Calculated properties

Task: estimate the optB88-vdW result for CoPtNi2Si4 (I4mm).
Answer: density of states within about 0.2 eV of the Fermi energy 0.362 states/eV per atom

Q: What does r2SCAN+D3(BJ) give for C6H16Ga2Cl4N2 (P-1)?
A: The electron effective mass m* is 1.63 m₀.

Q: What does PET-OMat-S (machine-learned potential) give for VRhAuZn (I-4m2)?
A: The bulk modulus K is 156 GPa.

Q: What does MACE-MPA-0 (machine-learned potential) give for HgPbSe2 (P-4m2)?
A: The volume is 36.1 Å³/atom.

Task: estimate the PBEsol result for Ni7Zn3 (C2/m) (magnetic moments reversed on every other (010) plane).
Answer: calculated energy band gap 0.00 eV

Q: What does SCAN give for an ultrathin sheet of zirconium triselenide (ZrSe3) (biaxial strain ε∥ = +4.8%)?
A: The ionization energy is 5.78 eV.

Q: What does revTPSS give for MgCoIrSn (F-43m)?
A: The magnetic moment is 0.13 Bohr magnetons per atom.

Q: What does PBEsol give for Rb4CdZnSn2 (C2/m)?
A: The bulk modulus K is 14 GPa.